Computed values

| Compound | Method | Remark | Result |
|---|---|---|---|
| cubic YMg(100)/monoclinic ScAl3N4(010) [wurtzite (11-20)] junction | r²SCAN+rVV10 | this method failed a lab check: work of separation | work of separation W_sep 2.17 J m⁻² |
| hexagonal HfB2(10-11)/orthorhombic Zn2SnO4(100) [spinel (110)] junction | r²SCAN+rVV10 | this method failed a lab check: work of separation | work of separation W_sep 2.18 J m⁻² |
| Zn0.6Ti0.4O1.02N0.25/4H-SiC | r²SCAN with hybrid band edges | a learned potential made the glass | hole injection barrier 1.354 eV |
| Ag(001) deposited on TiN(001) (rock salt type) | r²SCAN+rVV10 | - | work of separation W_sep 1.31 J m⁻²; metal–substrate work of adhesion Wa (not exceeding 2σ_metal) 1.31 J m⁻²; Young's contact angle 89 °; interface spacing 2.65 angstrom |
| junction between Al0.4375Ga0.5625As0.5625Sb0.4375 and In0.375Al0.125Ga0.5As, coherently strained to (001)-oriented InP | HSE06 + spin-orbit coupling | - | conduction band lineup (In0.375Al0.125Ga0.5As measured from Al0.4375Ga0.5625As0.5625Sb0.4375) -0.620 eV; valence band lineup (Al0.4375Ga0.5625As0.5625Sb0.4375 measured from In0.375Al0.125Ga0.5As) 0.172 eV; theoretical bandgap of Al0.4375Ga0.5625As0.5625Sb0.4375 1.291 eV; theoretical bandgap of In0.375Al0.125Ga0.5As 0.843 eV |
| cubic GaSb(111)A/hexagonal MoSe2(0001) junction | r²SCAN+rVV10 | - | work of separation W_sep 0.34 J m⁻²; shortest distance across the interface 3.35 angstrom; interface dipole potential step ΔV -0.05 eV |
| Nd0.9In0.1O1.5/Ge | dielectric-dependent PBE0 | a learned potential made the glass; this method failed its lab check; 4f levels left out | theoretical band gap of the dielectric 4.552 eV |
| Pt(111) on NiGe(111) (MnP structure) | r²SCAN+rVV10 | - | interface spacing 1.85 angstrom |